crystal	space group	method	remark	Rb2K4SbBi–Rb2K4AsBi mixing energy (P-6m2 endmembers as reference) [meV/atom]
Rb4K8SbAsBi2	Imm2	vdW-DF2	doubtful: it includes the strain energy of another functional's geometry	-0.450